HfZrGe2O8 [Pmm2] by GGA-PBE (remark: doubtful: it includes the strain energy of another functional's geometry) → formation energy -2.28 eV atom⁻¹
lithium carbide LiC [Immm, no. 71] by PET-OMat-S (machine-learned potential) → formation energy -0.06 eV atom⁻¹; vs lab value: formation enthalpy -59.4 kJ/mol for Li2C2 (298 K)
silver oxide AgO [P42/mmc, no. 131] by GGA-PBE (remark: doubtful: it includes the strain energy of another functional's geometry) → formation energy -0.07 eV atom⁻¹; vs lab value: AgO (P21/c): formation enthalpy -0.063 eV/atom (single crystal, 298 K)
CuSbCl4 [P2/m, no. 10] by PBE+D3(BJ) → formation energy -0.70 eV atom⁻¹
tantalum niobium carbide TaNb5C5 [Cm, no. 8] by GGA-PBEsol → formation energy -0.72 eV atom⁻¹
ordered Ga2Se0.5Te2.5 [Cm, no. 8] by r2SCAN+rVV10 (remark: doubtful: it includes the strain energy of another functional's geometry) → formation energy -0.21 eV atom⁻¹
PtGe2 [Pnnm] by GGA-PBEsol → formation energy -0.38 eV atom⁻¹
GaAl3As4 [Pmm2] by GGA-PBEsol → formation energy -0.12 eV atom⁻¹
MgCd3Zn2O6 [Cm] by GGA-PBE → formation energy -1.39 eV atom⁻¹
ZnGeN2 [R3m, no. 160] by GGA-PBEsol → formation energy -0.12 eV atom⁻¹
PVC2 [P63mc, no. 186] by PET-OMAD-S (machine-learned potential) (remark: doubtful: it includes the strain energy of another functional's geometry) → formation energy 0.27 eV atom⁻¹
yttrium scandium aluminum nitride YScAlN3 [Imm2, no. 44] by PW91 (remark: doubtful: it includes the strain energy of another functional's geometry) → formation energy -1.47 eV atom⁻¹
vanadium tungsten nitride VWN2 [Imm2, no. 44] by GGA-PBE → formation energy -0.73 eV atom⁻¹
Sb2AlAs3 [P3m1, no. 156] by PET-OMAD-S (machine-learned potential) → formation energy 0.04 eV atom⁻¹
lead strontium hafnium oxide PbSrHf2O6 [P4/mmm, no. 123] by WC (remark: doubtful: it includes the strain energy of another functional's geometry) → formation energy -3.20 eV atom⁻¹
gallium aluminum antimonide Ga2AlSb3 [I-4m2, no. 119] by r2SCAN meta-GGA (remark: doubtful: it includes the strain energy of another functional's geometry) → formation energy -0.24 eV atom⁻¹